Calculated properties

[HSE06-D3(BJ)//r2SCAN+rVV10] fluorinated wurtzite ZnO(10-10), with 11.9 F per nm², reaction Zn* + 2 F* + 2 HNMe2(g) → Zn vacancy + Zn(NMe2)2(g) + 2 HF(g) at a top Zn atom (originally bonded to 4 F and 1 O), 1.34 nm² cell (remark: r2SCAN+rVV10 missed its lab check on which materials etch; the last uptake includes an O atom's return to its site; the surface is metastable, as it has a lower form): overall reaction energy per atom removed = 3.78 eV
[rev-vdW-DF2//r2SCAN+rVV10] HfF4(100) slab, reaction Hf* + 4 F* + 3 Sn(acac)2(g) → Hf vacancy + HfF(acac)3(g) + 3 SnF(acac)(g) at a top Hf atom (originally bonded to 6 F), surface unit cell of 1.52 nm² (remark: r2SCAN+rVV10 missed its lab check on which materials etch): overall reaction energy per atom removed = 1.92 eV
[rev-vdW-DF2//r2SCAN+rVV10] pristine bixbyite In2O3(111) surface, reaction In* + 3 HCl(g) + 2 CH3CN(g) → In vacancy holding 3 H + InCl3(CH3CN)2(g) at a top In atom (originally bonded to 5 O), surface unit cell of 1.78 nm² (remark: not checked against measurements): overall reaction energy per atom removed = -2.50 eV
[RPBE//r2SCAN+rVV10] CoCl2(10-14), reaction Co* + 2 Cl* + Hacac(g) → Co vacancy + CoCl(acac)(g) + HCl(g) at a top Co atom (originally bonded to 5 Cl), 1.49 nm² cell (remark: r2SCAN+rVV10 missed its lab check on which materials etch): overall reaction energy per atom removed = 0.73 eV
[HSE06-D3(BJ)//r2SCAN+rVV10] bulk SnF4 in I4/mmm, etch reaction SnF4(s) + HI(g) → SnF3I(g) + HF(g) (remark: only r2SCAN+rVV10 has a lab check's verdict): overall reaction energy per atom removed = 0.88 eV
[RPBE//r2SCAN+rVV10] LaF3(0001) slab, reaction La* + 3 F* + Hdmae(g) → La vacancy + LaF2(dmae)(g) + HF(g) (dmae = 2-dimethylaminoethoxide) at a top La atom (originally bonded to 9 F), surface unit cell of 1.33 nm² (remark: r2SCAN+rVV10 missed its lab check on which materials etch): overall reaction energy per atom removed = 3.42 eV
[RPBE//r2SCAN+rVV10] glassy AlF3, reaction Al* + 3 F* + 2 Zn(C2H5)2(g) → Al vacancy + AlF(C2H5)2(g) + 2 ZnF(C2H5)(g) at a top Al atom (originally bonded to 5 F), surface unit cell of 1.39 nm² (remark: r2SCAN+rVV10 missed its lab check on which materials etch; one site of one small amorphous model): overall reaction energy per atom removed = 3.66 eV
[HSE06-D3(BJ)//r2SCAN+rVV10] LiF(100) slab, reaction Li* + F* + SiCl4(g) → Li vacancy + LiCl(g) + SiFCl3(g) at a top Li atom (originally bonded to 5 F), surface unit cell of 1.18 nm² (remark: r2SCAN+rVV10 missed its lab check on which materials etch): overall reaction energy per atom removed = 3.37 eV